Computed values

| Crystal | Symmetry | System | Theory | Remark | Result |
|---|---|---|---|---|---|
| Ta₃PbS₆ | P6₃/mcm | after r2SCAN structural relaxation | PBEsol + Boltzmann transport with a constant mean free path | not checked against measurements | transverse orbital magnetoresistance Δρ/ρ (averaged over three axes, with field times mean free path at 100 T nm) 1.7 %; transverse orbital magnetoresistance Δρ/ρ (averaged over three axes, with field times mean free path at 1000 T nm) 39 %; longitudinal orbital magnetoresistance Δρ/ρ (averaged over three axes, with field times mean free path at 100 T nm) 0.12 %; longitudinal orbital magnetoresistance Δρ/ρ (averaged over three axes, with field times mean free path at 1000 T nm) 0.75 % |
| fluorine substituting for oxygen in amorphous indium gallium zinc oxide (In:Ga:Zn = 1:4:1) | - | O site, originally CN = 3 with r(O–Ga) = 1.81, 1.87 Å and r(O–Zn) = 1.94 Å, EC − EF = 0, w.r.t. ½F₂ and ½O₂ | HSE06 (relaxed in HSE06) | a learned potential made the glass; not checked against measurements; one site in one model | formation energy (charge +1) -0.09 eV; formation energy (charge -1) 0.89 eV |
| amorphous oxide with a metal composition of In:Ga:Zn = 4:1:1 | - | Ga atom (neighbours O at 1.88, 1.91, 1.92 and 1.99 Å; H at 1.72 Å; nearest metal In at 3.05 Å; 1.72 Å from the defect) at an O vacancy holding two H (charge 0; as two H on metals; the missing O was bonded to 2 In, 1 Ga and 1 Zn; nearest metals Ga at 2.0 Å, In at 2.4 Å, Zn at 2.4 Å, In at 2.5 Å and In at 3.2 Å) | LAK on r²SCAN geometries | such values missed their lab check; a learned potential made the glass | quadrupole coupling C_Q of ⁷¹Ga -11.5 MHz; field-gradient asymmetry η 0.73 |
| Langmuir–Hinshelwood reaction between Mo(NH₂)I₂* and H* giving Mo(NH₂)I* and HI* on Mo/N-terminated beta-Mo₂N(001) | - | - | optB88-vdW//rev-vdW-DF2 | the same calculation in rev-vdW-DF2 missed its lab check; the program warned about an electronic state; the barrier may be far too high, as the path may not begin at the reactant's lowest pose; probably too high; only an estimate, as no saddle converged | activation barrier from the separately adsorbed reactants 2.41 eV |
| Si(001)-(2×1):H at an in-plane strain of +1.5% | - | reaction SiH2(g) + H* → SiH3* (insertion in a surface bond) at a surface Si atom, 2.44 nm² supercell | RPBE//r²SCAN+rVV10 | not checked against measurements; a structure isn't fully relaxed | reaction energy (from the separated reactants to the product) -2.48 eV |
| free-standing defect-free H-phase WSe₂ monolayer with one Mo adatom, at 6% biaxial tensile strain | - | - | r²SCAN+rVV10 | this method missed its lab check | binding energy (at its deepest site, against the free atom, positive if bound) 4.27 eV; energy relative to bulk Mo (at its deepest site) 1.73 eV |
| ZrO₂ (zirconium oxide) | Pca2₁ | Ir_{Zr} defect | HSE | spin-orbit coupling matters here, and is left out; less sure for a partly filled d or f shell; a charge may not be stable; the carriers may be the host's own; the host's gap may be too narrow | transition level above valence band (+3/+2) 0.03 eV; transition level below conduction band (+3/+2) 5.50 eV |
| isolated slab of 2 cation layers cleaved from bulk brookite TiO₂ parallel to (100) | - | Miller indices referred to a 9.2 × 5.4 × 5.1 Å cell, clean surface | r²SCAN+rVV10 | this method missed its lab check; the film left that phase as it relaxed, and what it became depends on the search | change from the bulk in the spacing between cation layers 1 and 2 (counted from the surface, mean of both faces) -12.3 % |
| α-trisilicon tetranitride | P31c | Feᵢ defect | HSE | a lower state may be missing; less sure for a partly filled d or f shell; the host's gap may be too narrow; this method missed its lab check | transition level above valence band (+2/+1) 1.96 eV; transition level below conduction band (+2/+1) 4.17 eV; transition level above valence band (+1/-1) 4.94 eV; transition level below conduction band (+1/-1) 1.19 eV; transition level above valence band (-1/-3) 5.06 eV; transition level below conduction band (-1/-3) 1.08 eV |
| β-gallia | - | C_{O} defect, defect charge +4, O site with CN = 3, host d(O–Ga) = 1.84–1.94 Å | r²SCAN | such values missed their lab check | initial-state O 1s binding-energy shift from the perfect crystal (one atom 1.6 Å from the defect's centre, the lower in value of 2 sorts there) 2.61 eV; initial-state O 1s binding-energy shift from the perfect crystal (one atom 1.6 Å from the defect's centre, the higher in value of 2 sorts there) 3.54 eV; initial-state O 1s binding-energy shift from the perfect crystal (one atom 2.5 Å from the defect's centre) 3.62 eV; initial-state O 1s binding-energy shift from the perfect crystal (one atom 2.8 Å from the defect's centre) 1.15 eV; initial-state O 1s binding-energy shift from the perfect crystal (mean over 2 atoms 3.1 Å from the defect's centre) 1.46 eV; initial-state O 1s binding-energy shift from the perfect crystal (one atom 3.4 Å from the defect's centre) 1.90 eV |
| the gas-phase dissociation AlCl3(NHMe2) → AlCl2(NHMe2) + Cl | - | - | CCSD(T)//ωB97X-D3(BJ) | not checked against measurements | bond dissociation energy at 0 K 5.40 eV |
| clean Ru(0001) vs. amorphous HfO₂ with 6.7 OH/nm² | - | initial uptake of (cyclopentadienyl)tris(dimethylamido)hafnium after the inhibitor 1,3-dimethylimidazol-2-ylidene (100 Pa; a full layer wherever it stays), precursor pressure at the surface 10 Pa | transition-state theory on optB88-vdW//r²SCAN+rVV10 (no better than guessing on published processes) | r2SCAN+rVV10 missed its lab check on sticking probabilities; first steps on ideal surfaces, not a film's selectivity; one patch of a glass that a learned potential made; the limits are for a further step that takes 1 s or no time; this approach missed its lab check on selectivity; uptake on Ru(0001) may be too low | lower limit of log10 of the uptake rate on Ru(0001) over that on HfO2 (250 °C) -40.6; upper limit of log10 of the uptake rate on Ru(0001) over that on HfO2 (250 °C) -38.8 |
| isolated magnesium atom adsorbed on the graphene basal plane | - | - | transition-state theory on PBEsol | the same calculation in r2SCAN+rVV10 missed its lab check on barriers; the prefactor is assumed, and may be tenfold off; only a scale, as the barrier is under 3 kT | rate per path of hopping in the easiest direction (25 °C) 5.1e+12 s⁻¹; rate per path of hopping in the easiest direction (100 °C) 6.7e+12 s⁻¹; rate per path of hopping in the easiest direction (250 °C) 9.8e+12 s⁻¹; rate per path of hopping in the easiest direction (400 °C) 1.3e+13 s⁻¹ |
| GaAs (gallium monoarsenide) | F4̄3m | primary As recoil, 144-atom simulation box at 0 K, individual trajectory at recoil energy 24.8 eV, 4 bonded Ga neighbours, impulse along [-0.08 -1 -0.75] at 33° to the direction towards one of them, As atom 4.0 Å forward along the recoil axis and 0.6 Å off it | r²SCAN | not checked against measurements | potential energy over the perfect crystal's (at the trajectory's highest frame) 19.32 eV |
| neutral complex [Zn(SO₃)(H₂O)₅] in water | - | octahedral, singlet, ligand bound by 1 O; ligand, in any protonation state: sulfite | ωB97M-V/SMD//B3LYP-D4 with no outer waters | - | HOMO energy -8.581 eV; LUMO energy (may be a diffuse state) 0.530 eV; continuum solvation energy -260.2 kJ/mol; dipole moment 20.38 D |
| amorphous SiO₂ with an areal fluorine density of 4.1 atoms/nm² | - | etch step (*O)2SiF2 + HCl(g) → (*O)SiClF2 + *OH (HCl breaking the Si-O back bond), site: Si, initial bonds: F 1.56 Å, F 1.58 Å, O 1.60 Å, O 1.61 Å, bond broken: 1.61 Å, cell area: 1.45 nm² | r²SCAN+rVV10 | not checked against measurements; one patch of a glass that a learned potential made; one site of one small amorphous model; the surface is metastable, as it has a lower form | adsorption energy before reaction (negative if bound) -0.28 eV; reaction energy (from the separated reactants to the product) 0.23 eV; reaction energy (from the separated reactants to the product, at the best site found) 0.11 eV |
| NbAs | I41md | free-standing 0.59 nm thick (001) film, 4 atomic layers, unlike faces with the top one Nb-terminated, with 8.3 N atoms/nm² adsorbed in an ordered layer on the top face | r²SCAN | not checked against measurements; for the clean film: magnetic here, unlike the bulk, perhaps spuriously | adsorption energy per N atom (against ½ N2, negative if bound, without zero-point energy) -0.65 eV |
| (213̄1) twin boundary in osmium with the hexagonal close-packed structure | - | - | r²SCAN | - | radius of the largest interstitial hole, to the nearest nucleus 2.14 Å |
| interstitial Ru in amorphous La₂Si₂O₇ | - | in charge state +2, EF = (E_VBM + E_CBM)/2, averaged over the most favourable site per cell | PBEsol on r²SCAN geometries | not checked against measurements; a learned potential made the glass | solution energy (against bulk Ru) 3.27 eV; solution energy (against a free Ru atom) -4.50 eV |
| CaAl₄ | I4/mmm | 0.2 at% Al above stoichiometry | PBEsol + transition-state theory with r²SCAN vibrations | the same calculation in r2SCAN missed its lab check on diffusion in compounds; a lower path may exist | Arrhenius activation energy at 300 °C of the net-transport (not tracer) diffusivity of Al (in the basal plane) 0.69 eV; log10 of the net-transport (not tracer) diffusivity of Al in cm²/s at 100 °C (in the basal plane) -12.2; log10 of the net-transport (not tracer) diffusivity of Al in cm²/s at 300 °C (in the basal plane) -9.0; log10 of the net-transport (not tracer) diffusivity of Al in cm²/s at 400 °C (in the basal plane) -8.1 |
| amorphous InGaZnO₄ | - | In atom (bonded to 6 O; 3.62 Å from the defect) at interstitial H (charge -1; as a hydroxyl; nearest metals Ga at 2.3 Å, Ga at 2.4 Å, Ga at 2.7 Å, Zn at 2.7 Å and Zn at 2.7 Å) | r²SCAN | not checked against measurements; a learned potential made the glass; the structure isn't a minimum in HSE06; it may ionize in a larger cell; metals trap two of the electrons, and in HSE06 such forms are almost never as stable as charge +1; includes a lasting rearrangement of the glass; without the cell's charged background, about 0.2 eV higher per unit of positive charge; with the core hole its sign may differ | initial-state In 1s binding-energy shift (relative to its element's mean in the defect-free film) -0.09 eV; initial-state In 1s binding-energy shift (relative to the same atom without the defect) 0.21 eV |
| reaction Al(N(CH3)2)2(CH3)* → Al(N(CH3)2)(CH3)* + N(CH3)2* on Al-terminated Al3Ti(110) | - | - | r²SCAN+rVV10//rev-vdW-DF2 | the same calculation in rev-vdW-DF2 missed its lab check | activation barrier from the adsorbed reactant 0.82 eV; energy of the transition state relative to the gas-phase reactant -1.98 eV |
| Nb₄N₃ | I4/mmm | Co diffusing by the vacancy mechanism, Nb-site substitutional–vacancy pair, vacancy also on the Nb site | r²SCAN | not checked against measurements; a lower path may be missing; activation energies built on it missed their lab check | migration barrier (within the (001) plane) 3.49 eV; upper bound on the migration barrier (in all three dimensions) 3.62 eV; top of the highest hop in which the guest moves (above the lowest guest-vacancy pair) 1.17 eV |
| gaseous TaMe2⁻ | - | triplet, anion of: dimethyltantalum | ωB97X-D3(BJ) | a ground state's spin is unsure | Ta-C distance (center to ligand) 2.184 Å; C-Ta-C angle 143 degrees |